Co(Al) alloy at 700 K / r2SCAN / free energy of segregation to grain boundaries: -0.128 eV / segregation energy at the deepest site: -0.306 eV / volume added per dissolved atom: 2.157 Å³
Ru(Hf) alloy at 550 K / r2SCAN / free energy of segregation to grain boundaries: -0.532 eV / segregation energy at the deepest site: -0.791 eV / volume added per dissolved atom: 6.282 Å³
Au(Pd) alloy at 750 K / r2SCAN / free energy of segregation to grain boundaries: -0.065 eV / segregation energy at the deepest site: 0.010 eV / volume added per dissolved atom: -2.882 Å³
W(Co) alloy at 900 K / r2SCAN / free energy of segregation to grain boundaries: -1.269 eV / segregation energy at the deepest site: -1.791 eV / volume added per dissolved atom: -3.483 Å³
chlorine in rhodium at 650 K / r2SCAN / free energy of segregation to grain boundaries: -1.440 eV / segregation energy at the deepest site: -1.593 eV / volume added per dissolved atom: 4.217 Å³
Pd(Ru) alloy at 800 K / r2SCAN / free energy of segregation to grain boundaries: -0.161 eV / segregation energy at the deepest site: -0.415 eV / volume added per dissolved atom: -1.868 Å³
Ni(Ga) alloy at 450 K / r2SCAN / free energy of segregation to grain boundaries: -0.230 eV / segregation energy at the deepest site: -0.244 eV / volume added per dissolved atom: 2.240 Å³
Ta(Cl) alloy at 900 K / r2SCAN / free energy of segregation to grain boundaries: -3.090 eV / segregation energy at the deepest site: -2.806 eV / volume added per dissolved atom: 18.132 Å³
F in Ti at 900 K / r2SCAN / free energy of segregation to grain boundaries: -0.166 eV / segregation energy at the deepest site: -0.149 eV / volume added per dissolved atom: 6.134 Å³
Al(Ba) alloy at 450 K / r2SCAN / free energy of segregation to grain boundaries: -2.464 eV / segregation energy at the deepest site: -3.551 eV / volume added per dissolved atom: 32.798 Å³
W(Tc) alloy at 400 K / r2SCAN / free energy of segregation to grain boundaries: -0.712 eV / segregation energy at the deepest site: -0.903 eV / volume added per dissolved atom: -1.473 Å³
Au(O) alloy at 550 K / r2SCAN / free energy of segregation to grain boundaries: -0.515 eV / segregation energy at the deepest site: -0.708 eV / volume added per dissolved atom: 15.375 Å³
Ti(Be) alloy at 500 K / r2SCAN / free energy of segregation to grain boundaries: -0.309 eV / segregation energy at the deepest site: -0.392 eV / volume added per dissolved atom: -8.346 Å³